When planar-constrained hexagonal h-Al₀.₈₃Sc₀.₁₇N with 12.5% of the cations replaced by La (relaxed lattice parameters and positions (zero stress), one Al₃₄Sc₈La₆N₄₈ SQS, no configurational averaging) is calculated with r2SCAN (remark: not checked against measurements), the energy relative to the wurtzite phase is 204.4 meV per formula unit. We ran r2SCAN+rVV10 on the reaction AsH2C(CH3)3(g) → AsHC(CH3)3* + H* (dissociative adsorption) at two bonded surface atoms (bare Si and bare Si) on H-terminated Si(110) except at the reaction site (1.25 nm² surface cell) and found that its length of the new As-Si bond in the product is 2.40 Å and its length of the new H-Si bond in the product is 1.50 Å. When H trapped at a vacancy in Pt (Fm-3m) (H next to 3 Pt) is calculated with PBEsol on rescaled r2SCAN geometries (remark: run without spin, though r2SCAN would give the crystal moments), the binding energy of interstitial H to the vacancy (positive if they attract, without zero-point energy) is 0.62 eV and the binding energy of interstitial H to the vacancy (positive if they attract, with zero-point energy from r2SCAN) is 0.60 eV. We ran scalar-relativistic r2SCAN on a single gas-phase pair of neutral H and Hf atoms (lowest state found, impact parameter b = 0, vs. Ecm) (remark: not checked against measurements) and found that its distance of closest approach (at 300 eV) is 0.365 Å, its distance of closest approach (at 1000 eV) is 0.2211 Å and its distance of closest approach (at 3000 eV) is 0.1273 Å. We ran RPBE on hydrogen displaced off-center from the nickel lattice site in cubic NiAl (Pm3̄m) (remark: not checked against measurements) and found that its formation energy relative to that of H's most stable site (extreme Ni-rich limit, where a native defect costs no energy) is 0.58 eV, its formation energy relative to that of H's most stable site (extreme Al-rich limit, where a native defect costs no energy) is 0.00 eV and its formation energy relative to that of H's most stable site (chemical potentials midway between their two extremes) is 0.13 eV. When HfO₂:Ce (Pca2₁, Ce on 6.25% of cation sites) ((111) epitaxial film, -1% biaxial strain, alloy modeled by one Hf₃₀Ce₂O₆₄ SQS) is calculated with LDA (remark: not checked against measurements), the mean static permittivity (at fixed strain) is 21.9, the static permittivity normal to the film (at fixed strain) is 22.5, the mean optical permittivity is 5.34, the static permittivity along the long axis a (at fixed strain) is 19.5, the static permittivity along b (at fixed strain) is 23.9 and the static permittivity along the polar axis c (at fixed strain) is 22.2. When CaTiO₃ in its perovskite form ((110) film, biaxial ε∥ = -2%, SG Pnma, pc axes a ≤ b, monodomain, 0 K, const. strain) is calculated with r2SCAN+rVV10 with PBEsol's Born charges and ε∞ (remark: this method missed its lab check; r2SCAN+rVV10 overestimates undoped CaTiO3's permittivity), the permittivity between fields of ±1 MV/cm (normal to the film) is 220, the polarization induced by 1 MV/cm (normal to the film) is 19.42 μC/cm² and the energy density stored at 1 MV/cm (normal to the film) is 6.55 J/cm³. We ran r2SCAN on an O atom (bonded to 4 In; 2.34 Å from the defect) at interstitial H (charge +1; as a hydroxyl; nearest metals In at 2.7 Å, In at 2.7 Å, In at 2.8 Å, In at 3.0 Å and In at 3.1 Å) in amorphous indium gallium zinc oxide with an atomic ratio of In:Ga:Zn = 4:1:1 (remark: such values missed their lab check; a learned potential made the glass; the structure isn't a minimum in HSE06; includes a lasting rearrangement of the glass) and found that its quadrupole coupling C_Q of ¹⁷O is 3.20 MHz and its field-gradient asymmetry η is 0.27. When the reaction RuCp2* → Ru(Cp)* + (Cp)* on Ru(10-15) is calculated with rev-vdW-DF2 (remark: this method missed its lab check; DFT didn't follow the whole path), the activation barrier from the adsorbed reactant is 0.09 eV and the energy of the transition state relative to the gas-phase reactant is -3.34 eV. When AuSb2 (Pa-3) (r2SCAN structure) is calculated with LAK, the ballistic conductance per area (across the (001) plane) is 0.478 ×10¹⁵ S/m², the ballistic conductance per area (across the (110) plane) is 0.435 ×10¹⁵ S/m² and the ballistic conductance per area (across the (111) plane) is 0.441 ×10¹⁵ S/m². When an In atom (bonded to 6 O; 2.66 Å from the defect) at interstitial H (charge +1; as a hydroxyl; nearest metals Zn at 2.4 Å, Zn at 2.5 Å, Zn at 2.5 Å, In at 2.7 Å and Ga at 2.9 Å) in a-InGaZnO₄ is calculated with r2SCAN (remark: such values missed their lab check, which had only other elements; a learned potential made the glass), the quadrupole coupling C_Q of ¹¹⁵In is -234 MHz and the field-gradient asymmetry η is 0.13. When the reaction HCOO* → CO2* + H* on Mo(111) is calculated with harmonic transition-state theory on optB88-vdW//rev-vdW-DF2 (remark: the same calculation in rev-vdW-DF2 missed its lab check on barriers; the path may rise further; only an estimate, as no saddle converged), the log10 of the forward rate constant in s⁻¹ (200 °C) is 8.4, the log10 of the forward rate constant in s⁻¹ (300 °C) is 9.1, the log10 of the forward rate constant in s⁻¹ (400 °C) is 9.5 and the log10 of the backward rate constant in s⁻¹ (300 °C, per site at unit coverages) is 5.3. We ran DD-RSH-CAM on Hf on Ga's site in zinc-blende GaSb (F-43m) (remark: this method missed its lab check) and found that its highest stable charge is 1 e and its lowest stable charge is -1 e. When a free-standing (100) slab of tetragonal (P42/nmc) HfO₂ with 8 cation layers (both surfaces with 3 × (2 F in place of one O) per 37 Å² cell each, indexed to a 3.6 Å × 3.6 Å × 5.2 Å cell) is calculated with one-shot HSE06 on r2SCAN+rVV10 orbitals and geometries (remark: not checked against measurements), the energy of the crystal that it was cut from relative to the bulk monoclinic (P21/c) phase is 155.5 meV per cation. We ran r2SCAN+rVV10 on one H2O molecule on free-standing pristine monolayer InSe (remark: r2SCAN+rVV10 missed its lab check on the few such cases measured; bonds of the sheet break open) and found that its energy relative to the free gas (at the transition state for passing through) is 1.65 eV and its barrier to pass through the sheet from its physisorption well is 1.81 eV. When Ni impurity in cubic Ta (Im3̄m) is calculated with PBEsol on r2SCAN geometries (remark: the same calculation in r2SCAN missed its lab check), the equilibrium activation energy of diffusion as an interstitial, from its most stable site is 2.68 eV.